Simulation summary

At the r2SCAN on HSE06 geometries level, a Ni dopant on a Ti site in rutile TiO₂ (charge -1, spin 1/2, about C2h symmetry, nucleus: Ti with 6 O at 1.86 to 2.01 Å, 3.53 Å from the atom with the most spin, mean of 4 alike) shows a Voronoi atomic spin population ρ of 0.015 electrons.
According to r2SCAN on HSE06 geometries, a Ca dopant on a Hf site neighboring a W dopant on a Hf site in m-HfO₂ (charge -2, spin 1, about C1 symmetry, nucleus: W with 7 O at 1.97 to 2.21 Å, part of the defect and with the most spin) has a Voronoi atomic spin population ρ of 1.445 electrons.
At the r2SCAN on HSE06 geometries level, an Os dopant on a Ti site in tetragonal SrTiO₃ (charge +1, spin 3/2, about C1 symmetry, nucleus: Os with 6 O at 1.93 to 1.96 Å, part of the defect and with the most spin) (remark: some of the distortion may be the host's own) shows a Voronoi atomic spin population ρ of 1.802 electrons.
According to r2SCAN on HSE06 geometries, a substitutional N impurity neighboring a substitutional S impurity in diamond cubic Si (charge 0, spin 1/2, about C3v symmetry, nucleus: Si with 4 Si at 2.35 to 2.36 Å, 3.84 Å from the atom with the most spin, mean of 3 alike) (remark: the cell is far too small for this state; sensitive to the k-mesh) has a Voronoi atomic spin population ρ of 0.007 electrons.
According to PBEsol on HSE06 geometries, a Cl dopant on an O site neighboring the F interstitial in m-ZrO₂ (charge -1, spin 1/2, on the O site with 3 Zr at a mean 2.09 Å, about C1 symmetry, nucleus: F with 3 Zr at 2.14 to 2.56 Å and 1 O at 2.29 Å, part of the defect, 3.37 Å from the atom with the most spin) has a Voronoi atomic spin population ρ of 0.008 electrons.
At the DD-PBE0 on HSE06 geometries level, an Al dopant on a Si site neighboring a Cl dopant on a C site in 4H-SiC (4H polytype, charge +1, spin 1/2, on the hexagonal site of C and the hexagonal site of Si, about Cs symmetry, nucleus: Si with 4 C at 1.88 to 1.90 Å and 1 Si at 2.62 Å, 2.62 Å from the atom with the most spin, mean of 2 alike) shows a Voronoi atomic spin population ρ of 0.049 electrons.
At the DD-PBE0 on HSE06 geometries level, C on Ge's site next to S on Ge's site in diamond-cubic Ge (Fd-3m) (at the measured lattice, charge +1, spin 1/2, about C3v symmetry, nucleus: Ge with 4 Ge at 2.45 Å, 7.49 Å from the atom with the most spin, mean of 3 alike) shows a Voronoi atomic spin population ρ of 0.007 electrons.
At the DD-PBE0 on HSE06 geometries level, a Hf dopant on a Ga site in ZB GaAs (charge 0, spin 1/2, about D2 symmetry, nucleus: Ga with 4 As at 2.44 to 2.46 Å, 4.07 Å from the atom with the most spin, mean of 4 alike) shows a Voronoi atomic spin population ρ of 0.021 electrons.